| Formula | Space group | Case | Method | Remark | Result |
|---|---|---|---|---|---|
| diamond cubic silicon | - | Bi–Si complex (Bi_Si–Si_i), spin-polarized, total moment 1 μB at charge state 0 and 0 μB at charge state -1 | hybrid DFT (HSE06) | it has rearranged away from the named sites | mass-weighted displacement ΔQ between the charge states (0/-1) 0.87 amu^½ Å; largest displacement of an atom between the charge states (0/-1) 0.06 Å |
| bixbyite indium oxide | Ia-3, no. 206 | Ag dopant on an In site (Ag_In), In sublattice position coordinated by 6 O atoms, mean separation 2.18 Å, total spin magnetization 1 μB (charge state +1), 0 μB (charge state 0), metastable state of the 0 defect | DFT (r2SCAN) | - | mass-weighted displacement ΔQ between the charge states (+1/0) 2.18 amu^½ Å; largest displacement of an atom between the charge states (+1/0) 0.25 Å |
| O vacancy near the interface of amorphous Al2O3 on single-layer WSe2 | - | a-Al2O3 side, 1.7 Å from interface 1, site with 3 Al nearest neighbors | HSE06+D3(BJ) | one site in one model; a metastable level; not converged with the cell's size; a lower structure may be missing; this method missed its lab check; includes rebonding | mass-weighted displacement ΔQ between the charge states (+2/+1) 11.5 amu^½ Å |
| cubic Y2O3 | Ia-3 | Si on Y's site, on the Y site with 6 O neighbours at a mean 2.28 Å, net spin 0 μB at charge +1 and 1 μB at charge 0 | hybrid DFT (HSE06) | one charge is never the lowest (negative U) | mass-weighted displacement ΔQ between the charge states (+1/0) 2.59 amu^½ Å; largest displacement of an atom between the charge states (+1/0) 0.14 Å |
| zinc-blende InP | F-43m | Mn on In's site, net spin 4 μB at charge 0 and 5 μB at charge -1 | DFT (r2SCAN) | depends on the cell's size | mass-weighted displacement ΔQ between the charge states (0/-1) 1.38 amu^½ Å; largest displacement of an atom between the charge states (0/-1) 0.05 Å |
| rutile SnO2 | P42/mnm | Ni on Sn's site, net spin 0 μB at charge 0 and 1 μB at charge -1, in a metastable form at charge -1 | HISS | - | mass-weighted displacement ΔQ between the charge states (0/-1) 1.80 amu^½ Å; largest displacement of an atom between the charge states (0/-1) 0.17 Å |
| alpha-quartz SiO2 | P3221 | interstitial F, net spin 1 μB at charge 0 and 0 μB at charge -1 | DD-r2SCAN | - | mass-weighted displacement ΔQ between the charge states (0/-1) 5.46 amu^½ Å; largest displacement of an atom between the charge states (0/-1) 0.41 Å |
| rutile titanium dioxide | - | Re dopant on a Ti site (Re_Ti), spin-polarized, total moment 0 μB at charge state +3 and 1 μB at charge state +2 | DD-r2SCAN | depends on the cell's size | mass-weighted displacement ΔQ between the charge states (+3/+2) 2.39 amu^½ Å; largest displacement of an atom between the charge states (+3/+2) 0.11 Å |